DFT results

Within hybrid DFT (HSE06), β-Ga₂Se₃ is found to have an average bond length from Se to its 2 closest atoms of 2.419 Å.
Cs4Li4Se3S (Cm) was studied in hybrid DFT (HSE06), where its average bond length from Se to its 2 closest atoms equals 2.335 Å and its average bond length from S to its 2 closest atoms equals 2.215 Å.
Within DFT (r2SCAN), RaIrPtSe₅O (P1) is found to have an average bond length from Se to its 2 closest atoms of 2.481 Å.